Computed values

rev-vdW-DF2 run on reaction Rh(acac)(cod)* + O* → Rh(CH3C(O)CHC(CH2)O)(cod)* + OH* on Rh(211), acac: acetylacetonate, cod: 1,5-cyclooctadiene (remark: the barrier may be too low, as DFT didn't follow the whole path; the barrier may be far too high, as the path may not begin at the reactant's lowest pose) finished: forming H-O bond distance at the TS = 1.14 Å, ν_imag of the transition state (magnitude, slab frozen) = 814 cm⁻¹, net adsorbate charge at the transition state from Bader analysis = -1.13 e, ZPVE correction to the forward barrier height = -0.12 eV